DFT results

Q: What does r²SCAN give for NaSm2IrO6 (P21/c)?
A: The principal EFG component V_zz at the Ir site is 28.6 ×10²¹ V/m² and the quadrupole asymmetry parameter for iridium is 0.20.